Calculated properties

Crystal & Symmetry & Case & Method & Remark & Bulk modulus B$_0$ [GPa] & experiment \\
\hline
ordered Sn$_{0.75}$Si$_{0.25}$ & P$\bar{4}$m2, no. 115 & - & r2SCAN meta-GGA & - & 52 & - \\
FeBi$_2$SnO$_6$ & R3, no. 146 & - & SevenNet-0 (machine-learned potential) & - & 83 & - \\
SnSSe & P3m1 & - & PBE+D3(BJ) & - & 34 & - \\
LiWRu$_2$ & Fm$\bar{3}$m, no. 225 & - & MACE-MPA-0 (machine-learned potential) & - & 239 & - \\
LuScAl$_4$O$_8$ & C2/m, no. 12 & - & PET-OMat-S (machine-learned potential) & - & 157 & - \\
cubic ZrC & - & - & r²SCAN+rVV10 & - & 234 & bulk modulus = 223 GPa (rock salt, single crystal, from measured single-crystal elastic constants) \\
HfSiC2 & P-4m2 & - & GGA-PBE & - & 167 & - \\
B2 MgPd & - & - & GGA-PBEsol & - & 106 & - \\
Al$_3$Sn & C2/m, no. 12 & - & PET-OMAD-S (machine-learned potential) & - & 63 & - \\
InGaAlAs$_3$ & P3m1, no. 156 & - & PET-OMat-S (machine-learned potential) & - & 57 & - \\
K$_2$Mg$_2$SbBi & P4mm, no. 99 & - & GGA-PBE & - & 21 & - \\
Bi-V & - & - & DFT-LDA & - & 61 & Bi (R-3m): bulk modulus = 30 GPa \\
NbWMo$_2$S$_8$ & Pmm2, no. 25 & - & GFN1-xTB (tight binding) & doubtful: it relaxed to a cell whose proportions differ from the given one's by over 8% & 54 & - \\
NiCo3 & Pm-3m & - & MEAM (force field) & - & 211 & - \\
GeSSe & P3m1, no. 156 & - & PET-MAD-S 1.6+D3(BJ) (machine-learned potential) & - & 40 & - \\
Ga$_4$NP$_3$ & R3m, no. 160 & - & GFN1-xTB (tight binding) & - & 72 & - \\
PbSb & Fm$\bar{3}$m, no. 225 & cell parameters taken from PbBi & PET-OMat-S (machine-learned potential) & - & 37 & - \\
RuAl$_2$ & I4/mmm, no. 139 & - & GGA-PBE & - & 166 & - \\
ordered ZnTe$_{0.75}$Se$_{0.25}$ & P$\bar{4}$3m, no. 215 & - & PET-OMat-S+D3(BJ) (machine-learned potential) & - & 50 & - \\
GeSnO3 & Pm-3m & - & vdW-DF-cx & - & 166 & - \\
Al3PAs2 & P3m1 & - & GFN1-xTB (tight binding) & - & 68 & - \\
NiCu$_3$ & Pm$\bar{3}$m, no. 221 & - & PET-OMAD-S (machine-learned potential) & - & 165 & - \\
Hf2ZrSSe5 & P3m1 & - & PET-OMat-S+D3(BJ) (machine-learned potential) & - & 41 & - \\
Fe2PtNi & Cmmm & - & PET-OMat-S (machine-learned potential) & - & 180 & - \\
MgHg$_2$S$_2$Se & P3m1, no. 156 & - & PET-OMAD-S (machine-learned potential) & - & 54 & - \\
MnFeAuAl & F$\bar{4}$3m, no. 216 & - & GGA-PBEsol & - & 175 & - \\
Fe$_2$PtCo & Pmmm, no. 47 & - & PET-OMat-S (machine-learned potential) & - & 185 & - \\
ordered InSe$_{0.75}$S$_{0.25}$ & P3m1, no. 156 & - & MACE-MPA-0+D3(BJ) (machine-learned potential) & - & 29 & - \\
WTiS$_2$Se$_2$ & P$\bar{6}$m2, no. 187 & - & GFN1-xTB (tight binding) & - & 53 & - \\
ordered ZnSe$_{0.5}$Te$_{0.5}$ & P3m1, no. 156 & - & vdW-DF-C09 & - & 65 & - \\
NbTi$_3$O$_8$ & Pmm2, no. 25 & - & MACE-MPA-0 (machine-learned potential) & - & 98 & - \\
GeCO$_4$ & C2, no. 5 & - & SevenNet-0 (machine-learned potential) & - & 60 & - \\